According to an independent-particle absorption spectrum (r2SCAN, shifted to HSE06's gap), Ba₃Hf₂SbO₉ (space group P3m1, trigonal) has a 589 nm birefringence of 0.030, a n(589 nm) of 2.16 and a calculated energy of the absorption threshold above the fundamental gap of 0.12 eV. At the an independent-particle absorption spectrum (r2SCAN+rVV10, shifted to HSE06's gap) level, Sr₂CuSbBr₂ (space group R3m, rhombohedral) shows a 589 nm birefringence of 1.006, a n(589 nm) of 3.00 and a calculated energy of the absorption threshold above the fundamental gap of 0.61 eV. At the r2SCAN+rVV10 level, LuCdCCl (space group P3̄m1, trigonal) (gap: own, wavelength: 589, thickness: 500) shows a 589 nm birefringence of 0.638. According to an independent-particle absorption spectrum (r2SCAN+rVV10, shifted to HSE06's gap), Ba3HfS5 (space group I4/mcm) has a 589 nm birefringence of 0.149, a n(589 nm) of 2.60 and a calculated energy of the absorption threshold above the fundamental gap of 0.00 eV.